Simulation summary

hydroxylated α-Al2O3 (0001) facet with bridge-bonded OH at a surface concentration of 15.3/nm², C atom (in C3H8AlO2; bonded to 3 H and C; one of 2 alike) of the adsorbed product of the step O-AlMe(OiPr)* + H2O → O-Al(OH)(OiPr)* + CH4 (earlier: AlMe2(OiPr) monomer binds at O-H and loses Me as CH4), areal coverage of 0.73 per square nanometer by HSE06 ΔSCF on r2SCAN+rVV10 geometries (remark: its lab check passed, but had no case like this; the product may have lower forms) -> C 1s binding energy (referenced to the vacuum level of the adsorbate-free surface, calibrated to one measured line) 289.04 eV
F solute at the Σ13 (31-40)/[0001] symmetrical tilt grain boundary of hcp Ru, lowest-energy interstitial site, one solute atom per 0.83 nm² by DFT-r2SCAN (remark: this method missed its lab check) -> energy change on moving the solute from a substitutional site in bulk Ru to the segregation site -1.72 eV
amorphous SiO2 surface with 1.4 free OH/nm², etch step (*O)3SiF + H2O(g) → (*O)2SiF(OH) + *OH (H2O breaking the Si-O back bond), central Si with r(Si–F) = 1.58 Å and r(Si–O) = 1.62, 1.64, 1.66 Å before reaction, scissile bond 1.66 Å, A_cell = 1.45 nm² by rev-vdW-DF2//r2SCAN+rVV10 (remark: not checked against measurements; one patch of a glass that a learned potential made; one site of one small amorphous model; the surface is metastable, as it has a lower form) -> adsorption energy E_ads before reaction (negative = exothermic) -0.69 eV, E(product) − E(separated reactants) -1.46 eV, energy of reaction from isolated reactants to product at the most favorable site sampled -1.49 eV
amorphous InGaZnO4 quenched at 270 K/ps, In atom (bonded to 6 O at 2.17 to 2.32 Å), defect-free quenched configuration #8 by DFT-r2SCAN (remark: such values missed their lab check, which had only other elements; a learned potential made the glass) -> QCC C_Q for In-115 -193 MHz, quadrupolar asymmetry parameter ηQ 0.79